Y6SiSe3S2 [C2/m, No. 12] was studied in PET-MAD-S 1.6 (machine-learned potential), where its ΔHf equals -2.00 eV/atom.
Within GGA-PBEsol, Sr8BiSb3O2 [Amm2, No. 38] is found to have a ΔHf of -1.60 eV/atom.